DFT results

Crystal & Case & Method & Remark & Result \\
\hline
metal-ferroelectric-metal stack of (111)-oriented Pca2_1 Hf$_{0.5}$Zr$_{0.5}$O$_2$ and Ir(111) electrodes at zero bias & 6 cation planes thick, ordered alloy, fcc Ir strained to fit the film, abrupt single-domain model, polarization counted from cubic fluorite, with 1/2 O removed for each outermost cation at its top interface, polarized away from the top interface & RPBE on r2SCAN+rVV10 geometries & the same calculation in HSE06 missed its lab check & conduction-band offset from the electrode Fermi level (P away from the interface) 1.77 eV; n-type SBH (polarization into the interface) 2.03 eV; Φ$_p$ (P pointing away from the interface) 2.35 eV; φ$_{Bp}$ at the interface where P points from the film into the electrode 2.09 eV \\
Cu(P(CH3)3)(acac) adsorbed on Al-terminated θ-CuAl2(001) precovered with 5.5 CH3 per nm² & 1.83 nm² cell, acac: acetylacetonate & rev-vdW-DF2 & this method missed its lab check on clean surfaces; the surface itself rearranges; the layer rearranges into a higher form than its reference, and a lower one may exist; it may split as it lands & adsorption energy (negative values indicate binding) -2.88 eV \\